{"compound": "Sr2Zr3O8", "space_group": "C2/m", "method": "r2SCAN+D3(BJ)", "formation energy [eV/atom]": -3.6}
{"compound": "AuIn4Ni2", "space_group": "#166", "system": "(10-11) slab, 10.7 Å thick layer", "method": "LDA", "work function [eV]": 4.1}
{"compound": "C8CrMo4NbW2", "space_group": "#8", "method": "PBEsol", "volume [Å³/atom]": 10}
{"compound": "AgCaH6Rh", "space_group": "#216", "system": "In_Ca, substituted fraction x = 1/8", "method": "mBEEF", "theoretical widest gap near the Fermi level [eV]": 2.219, "theoretical gap between filled and empty levels [eV]": 0.000}